First-principles data

Crystal  Symmetry  System  Functional  Result
hexagonal Ni-Cu compound Ni5Cu  P-6m2  -  r2SCAN  single-crystal elastic constant C11 341 GPa; single-crystal elastic constant C12 157 GPa; single-crystal elastic constant C13 115 GPa; single-crystal elastic constant C33 361 GPa; single-crystal elastic constant C44 59.7 GPa
Na3Tl3NiBr8  R-3m  -  r2SCAN+U+rVV10  valence-band hole effective mass within the ab plane 2.0 m_e; c-axis hole effective mass 0.35 m_e
trigonal barium cerium selenide (BaCe2Se3)  P-3m1  -  r2SCAN+rVV10  DOS(E_F) 0.64 per eV per atom
triclinic C30H30N6O4  P-1  -  r2SCAN+rVV10  occupation n_2p per C atom 2.7; occupied C 2p band centre relative to the VBM -5.91 eV; occupation n_1s per H atom 0.7; occupied H 1s band centre relative to the VBM -6.40 eV; occupation n_2p per O atom 4.6; occupied O 2p band centre relative to the VBM -4.62 eV
Ti8ON3  C2/m  -  r2SCAN  single-crystal elastic constant C46 -55.6 GPa
rhombohedral Sr2AuO2Cl  R-3m  -  r2SCAN  effective mass of electrons 0.71 m_e
monoclinic cesium sodium manganese bromide (CsNaMnBr4)  P2_1/m  -  r2SCAN+U+rVV10 shifted to the HSE06 gap  long-wavelength refractive index 1.73; high-frequency dielectric constant 2.99; 589 nm refractive index 1.76; double refraction at long wavelengths 0.024; birefringence at a wavelength of 589 nm 0.025; ν_d 32
monoclinic LiSrIBr2  P2_1/m  -  r2SCAN+rVV10  closest Li–Br contact distance 2.53 Å; closest Sr–Br contact distance 3.10 Å; closest Sr–I contact distance 3.30 Å
CsNa2LiH4  Cmcm  -  r2SCAN  band gap E_g neglecting spin-orbit coupling (r2SCAN) 3.62 eV
Ca2Ga5Ge  Cmcm  -  r2SCAN  unscreened Drude plasma energy 3.05 eV; lowest of the three principal unscreened plasma energies 2.68 eV; lowest plasmon energy ħω_pl 13.41 eV; solar absorptivity of the opaque material 41 %; visible light transmission (VLT) through a 10 nm film 15 %; hyperbolic spectral bandwidth Δ(ħω) 0.00 eV
hexagonal Rb3TeS2  P-62m  -  r2SCAN+rVV10  occupation n_4p per Rb atom 6.0; occupied Rb 4p band centre relative to the VBM -11.14 eV; occupation n_5s per Te atom 1.8; occupied Te 5s band centre relative to the VBM -10.18 eV; occupation n_5p per Te atom 4.8; occupied Te 5p band centre relative to the VBM -1.55 eV
trigonal ZnPtSbO6  P-31c  -  r2SCAN  density of states at the Fermi level with spin-orbit coupling 0.55 per eV per atom
trigonal V-Ru compound V2Ru  P-3m1  -  r2SCAN  single-crystal elastic constant C11 397 GPa; single-crystal elastic constant C12 171 GPa; single-crystal elastic constant C13 193 GPa; single-crystal elastic constant C33 375 GPa; single-crystal elastic constant C44 141 GPa; single-crystal elastic constant C14 37.9 GPa
CaMn2O4 marokite  -  -  r2SCAN+U  Pugh ratio (K/G) 1.61; longitudinal sound velocity v_L 7.08 km s⁻¹; transverse sound velocity 4.13 km s⁻¹; Debye sound velocity v_D 4.58 km s⁻¹; T_Debye 614 K; minimum lattice thermal conductivity 1.7 W/m-K
La2Ru12P7  P-6  -  r2SCAN  enthalpy of formation -0.79 eV/atom
aramayoite (Ag3BiSb2S6)  -  Sb-121 Moessbauer spectrometry  r2SCAN  average isomer shift relative to InSb -4.66 mm/s